Task: estimate the r2SCAN meta-GGA result for Cu3TaTeSe2S (Cm).
Answer: largest shear thickness coupling k2 1.2 %, largest clamped film e31f 0.16 C/m² and largest harvesting figure 0.4 GPa

Task: estimate the r2SCAN+U result for BaMo2(P2O7)2 (C2/c) (calculated at 300 K).
Answer: frequency below which heat is carried (50%) 60 cm-1 and frequency below which heat is carried (90%) 219 cm-1